V_O–S complex near the Al2O3/GaN(0001) interface, Ga-face (0001) GaN/a-Al2O3 interface 1, 0.8 Å into the Al2O3
functional: DFT-HSE06
remark: one site in one model; a lower structure may be missing; not checked against measurements
passivation reaction energy (negative if exothermic) exchanging atoms with orthorhombic S8 (Fermi level at mid-gap of GaN): -0.77 eV
passivation reaction energy (negative if exothermic) from H2S, releasing H2 (Fermi level at mid-gap of GaN): -0.34 eV

near-interface C dangling bond (three C–Si back bonds) in polar-face 4H-SiC/SiO2 after S addition, 4H-SiC(000-1) C-face/SiO2, interface no. 2, 0.9 Å on the semiconductor side
functional: HISS
remark: one site in one model; the site was built around H, so may be tight; a lower structure may be missing; its depth differs with its charge; not checked against measurements
passivation reaction energy (negative if exothermic) exchanging atoms with orthorhombic S8 (Fermi level at mid-gap of 4H-SiC): 0.38 eV
passivation reaction energy (negative if exothermic) from H2S, releasing H2 (Fermi level at mid-gap of 4H-SiC): 0.87 eV